According to rev-vdW-DF2//r2SCAN+rVV10, the reaction Hf(MeCp)2Me2 → C14H19Hf* + H* (by C-H scission; Hf(MeCp)2Me2 = dimethylbis(methylcyclopentadienyl)hafnium) on clean ruthenium (0001) surface (1.57 nm² supercell) (remark: r2SCAN+rVV10 missed its lab check on barriers; a higher saddle may lie on the way; a lower path may exist; the adsorbed molecule has a nearly broken bond) has an activation energy from the adsorbed state of 0.33 eV. At the optB88-vdW//r2SCAN+rVV10 level, the reaction Hf(NMe2)4 → Hf(NMe2)3* + NMe2* (Hf(NMe2)4 = tetrakis(dimethylamido)hafnium) at a full inhibitor layer of (dimethylamino)trimethylsilane (bound by SiMe3(NMe2) + H* → SiC3H9* + C2H7N; 3.1 per nm²) on OH-covered m-HfO2(-111) (terminal hydroxyls: 2.3 nm⁻², bridging hydroxyls: 2.3 nm⁻²) (1.31 nm² supercell) (remark: not checked against measurements; from a constrained structure, not a true saddle) shows a TS energy relative to separated reactants of 3.89 eV, an activation energy from the adsorbed state of 4.79 eV and a ΔE‡ shift of the TS level by the inhibitor (inhibited − uninhibited, best site on each) of 5.98 eV. At the transition-state theory on optB88-vdW//r2SCAN+rVV10 level, H2 adsorbed on a full inhibitor layer of butyltrihydroxysilane (bound by Si(nBu)(OH)3 → SiC4H11O3* + ½ H2; 5.6 per nm²) on bare TiN(100) (1.78 nm² cell, gas at 10 Pa) (remark: r2SCAN+rVV10 missed its lab check on layers' densities and losses) shows a log10(equilibrium coverage) of the molecularly adsorbed species at 250 °C, as a fraction of sites and with reactions neglected of -6.5. According to transition-state theory on optB88-vdW//r2SCAN+rVV10, the reaction [C4H7O2]* + HfCp(NMe2)3 → NMe2* + [C4H7O2]Hf(C5H5)(NMe2)2* (HfCp(NMe2)3 = (cyclopentadienyl)tris(dimethylamido)hafnium) at a full inhibitor layer of butanoic acid (bound by nPrCOOH → C4H7O2* + ½ H2; 6.1 per nm²) on clean copper (111) surface (10 Pa gas pressure, 1.48 nm² cell) (remark: not checked against measurements; a surface atom is drawn up, over an unknown barrier; from a constrained structure, not a true saddle; the final products' energy is unknown; with estimated vibrations) has a log10 of net reaction events per site per second at 150 °C, disregarding competing reactions of -61.1, a log10 of net reaction events per site per second at 250 °C, disregarding competing reactions of -50.0 and a log10 of net reaction events per site per second at 350 °C, disregarding competing reactions of -42.3. At the rev-vdW-DF2//r2SCAN+rVV10 level, tetrakis(ethylmethylamido)hafnium adsorbed on a full inhibitor layer of butanethiol (bound by BuSH → C4H9S* + ½ H2; 6.1 per nm²), less one molecule per cell, on clean tungsten (110) surface (1.48 nm² supercell) (remark: not checked against measurements; the reference layer relaxed to a lower form) shows an adsorption energy for molecular (undissociated) adsorption, negative if favourable of -0.62 eV. At the transition-state theory on rev-vdW-DF2//r2SCAN+rVV10 level, the reaction O-[C3H9Si]* + TiI4 → O-TiI3* + [C3H9Si]I at a full inhibitor layer of (dimethylamino)trimethylsilane (bound by SiMe3(NMe2) + H* → SiC3H9* + C2H7N; 0.7 per nm²) on methylated amorphous SiO2 (a model of SiOCH), with 2.8 Si-CH3 and 1.4 OH per nm² (1.45 nm² cell, gas at 10 Pa) (remark: not checked against measurements; one patch of a glass that a learned potential made; the slab may have a lower form; with estimated vibrations) shows a log10 of the surface reaction rate constant relative to the adsorbed state, k in s⁻¹, T = 400 °C of -2.6. At the r2SCAN+rVV10 level, the reaction MoCl5 → MoCl4* + Cl* at a full inhibitor layer of bis(dimethylamino)dimethylsilane (bound by SiMe2(NMe2)2 → SiC4H12N* + C2H6N*; 1.3 per nm²), less one molecule per cell, on clean C54-TiSi2(001) (1.57 nm² supercell) (remark: its electronic state is in doubt; the slab has a lower form) shows a Mo–Cl distance of the forming or breaking bond in the activated complex of 3.38 Å, a Mo–Si distance of the forming or breaking bond in the activated complex of 2.52 Å and a Cl–Ti distance of the forming or breaking bond in the activated complex of 2.36 Å.